First-principles data

Crystal & Case & Method & Remark & Shortest bond length Ru-Ru [Å] & Longest bond length Ru-Ru [Å] & Bond length Ru-Cl (to the adsorbate) [Å] & Bond length Ru-W (to the adsorbate) [Å] \\
\hline
adsorbate-free Ru(0001) & surface Ru atom (bonded to 9 Ru, and to Cl and W of the adsorbate; 0.1 Å above the adsorbate-free surface's top heavy atom; one of 2 alike) beside the adsorbed product of the step WCl4* → WCl3* + Cl* (earlier: WCl5 dissociates at its bond to Cl), coverage 0.99 per nm² & r2SCAN+rVV10 & the product may have lower forms & 2.59 & 2.84 & 2.47 & 3.02 \\